the reaction Rh(Me-amd)(CO)2(g) + 3 O2(g) → Rh(s) + 4 CO2(g) + 2 HCN(g) + 7/2 H2(g), Me-amd: N,N'-dimethylacetamidinate by rev-vdW-DF2 (remark: this method missed its lab check, putting depositions too far uphill) → electronic reaction energy -9.36 eV, reaction free energy with each gas at 1 bar (200 °C) -13.29 eV, reaction free energy with each gas at 1 bar (300 °C) -13.95 eV, reaction free energy with each gas at 1 bar (400 °C) -14.62 eV